{"compound": "a-Ga-Zn-O (cation ratio Ga:Zn = 2:1)", "system": "O atom (bonded to 2 Ga and 1 Zn; 3.01 Å from the defect) at an O vacancy (charge +2; the missing O was bonded to 2 Ga and 1 Zn; nearest metals Zn at 1.9 Å, Ga at 2.5 Å, Ga at 2.8 Å, Ga at 2.8 Å and Ga at 3.2 Å)", "method": "r²SCAN", "remark": "not checked against measurements; a learned potential made the glass; without the cell's charged background, about 0.2 eV higher per unit of positive charge; with the core hole its sign may differ", "initial-state ΔBE(O 1s) vs. the O mean in the defect-free film [eV]": 0.42, "O 1s binding energy shift in the initial-state approximation, relative to the same atom without the defect [eV]": 0.31}
{"compound": "a-Ga-Zn-O (cation ratio Ga:Zn = 1:5)", "system": "O atom (bonded to 1 Ga and 2 Zn; 2.85 Å from the defect) at interstitial H (charge -1; as H on metal; nearest metals Zn at 1.6 Å, Zn at 1.7 Å, Zn at 2.8 Å, Zn at 3.1 Å and Zn at 3.2 Å)", "method": "r²SCAN", "remark": "not checked against measurements; a learned potential made the glass; usually not the lowest form at this charge; includes a lasting rearrangement of the glass; without the cell's charged background, about 0.2 eV higher per unit of positive charge; with the core hole its sign may differ", "initial-state ΔBE(O 1s) vs. the O mean in the defect-free film [eV]": -0.47, "O 1s binding energy shift in the initial-state approximation, relative to the same atom without the defect [eV]": 0.00}
{"compound": "amorphous 5:1:6 indium-gallium-zinc oxide", "system": "O atom (bonded to 3 In and 1 Zn; 2.89 Å from the defect) at interstitial H (charge -1; as H on metal; nearest metals In at 1.9 Å, In at 2.1 Å, Zn at 2.7 Å, Zn at 2.9 Å and In at 3.1 Å)", "method": "r²SCAN", "remark": "not checked against measurements; a learned potential made the glass; usually not the lowest form at this charge; without the cell's charged background, about 0.2 eV higher per unit of positive charge; with the core hole its sign may differ", "initial-state ΔBE(O 1s) vs. the O mean in the defect-free film [eV]": 0.16, "O 1s binding energy shift in the initial-state approximation, relative to the same atom without the defect [eV]": 0.09}
{"compound": "amorphous 1:3:2 indium-gallium-zinc oxide", "system": "O atom (bonded to 1 In, 1 Ga and 1 Zn; 3.71 Å from the defect) at an O vacancy (charge 0; the missing O was bonded to 1 In, 2 Ga and 1 Zn; nearest metals In at 1.6 Å, Ga at 2.0 Å, Zn at 2.1 Å, Ga at 2.2 Å and Zn at 3.6 Å)", "method": "r²SCAN", "remark": "not checked against measurements; a learned potential made the glass; with the core hole its sign may differ", "initial-state ΔBE(O 1s) vs. the O mean in the defect-free film [eV]": -0.67, "O 1s binding energy shift in the initial-state approximation, relative to the same atom without the defect [eV]": -0.10}
{"compound": "amorphous 1:3:6 indium-gallium-zinc oxide", "system": "O atom (bonded to 1 In and 3 Zn; 2.84 Å from the defect) at an O vacancy (charge +2; the missing O was bonded to 1 In and 3 Zn; nearest metals Zn at 2.0 Å, Zn at 2.0 Å, In at 2.4 Å, Zn at 2.5 Å and Zn at 2.9 Å)", "method": "r²SCAN", "remark": "not checked against measurements; a learned potential made the glass; without the cell's charged background, about 0.2 eV higher per unit of positive charge; with the core hole its sign may differ", "initial-state ΔBE(O 1s) vs. the O mean in the defect-free film [eV]": 0.16, "O 1s binding energy shift in the initial-state approximation, relative to the same atom without the defect [eV]": 0.01}
{"compound": "amorphous In-Ga-Zn oxide (In:Ga:Zn = 5:1:3)", "system": "O atom (bonded to 4 In; 3.77 Å from the defect) at an O vacancy with one H 2.4 Å away (charge -1; as H on metal; the missing O was bonded to 2 In, 1 Ga and 1 Zn; the metals nearest to the vacant site are In at 1.5 Å, In at 1.8 Å, Zn at 2.6 Å, Ga at 2.9 Å and Zn at 3.7 Å)", "method": "r²SCAN", "remark": "not checked against measurements; a learned potential made the glass; it may ionize in a larger cell; metals trap two of the electrons, and in HSE06 such forms are almost never as stable as charge +1; without the cell's charged background, about 0.2 eV higher per unit of positive charge; with the core hole its sign may differ", "initial-state ΔBE(O 1s) vs. the O mean in the defect-free film [eV]": -0.27, "O 1s binding energy shift in the initial-state approximation, relative to the same atom without the defect [eV]": 0.05}
{"compound": "amorphous 1:2:1 indium-gallium-zinc oxide", "system": "O atom (bonded to 2 Ga and 1 Zn; 3.09 Å from the defect) at interstitial H (charge -1; as H on metal; nearest metals Zn at 1.6 Å, Ga at 1.9 Å, Ga at 3.0 Å, Ga at 3.1 Å and Ga at 3.2 Å)", "method": "r²SCAN", "remark": "not checked against measurements; a learned potential made the glass; usually not the lowest form at this charge; without the cell's charged background, about 0.2 eV higher per unit of positive charge; with the core hole its sign may differ", "initial-state ΔBE(O 1s) vs. the O mean in the defect-free film [eV]": -0.12, "O 1s binding energy shift in the initial-state approximation, relative to the same atom without the defect [eV]": 0.05}
{"compound": "amorphous 3:1:1 indium-gallium-zinc oxide", "system": "O atom (bonded to 2 In, 1 Ga and 1 Zn; 2.94 Å from the defect) at an O vacancy holding one H (charge -1; as H on metal; the missing O was bonded to 2 In and 2 Zn; nearest metals Zn at 1.7 Å, Zn at 1.9 Å, In at 2.4 Å, Zn at 2.5 Å and Ga at 3.2 Å)", "method": "r²SCAN", "remark": "not checked against measurements; a learned potential made the glass; it may ionize in a larger cell; metals trap two of the electrons, and in HSE06 such forms are almost never as stable as charge +1; includes a lasting rearrangement of the glass; without the cell's charged background, about 0.2 eV higher per unit of positive charge; with the core hole its sign may differ", "initial-state ΔBE(O 1s) vs. the O mean in the defect-free film [eV]": 0.60, "O 1s binding energy shift in the initial-state approximation, relative to the same atom without the defect [eV]": 0.38}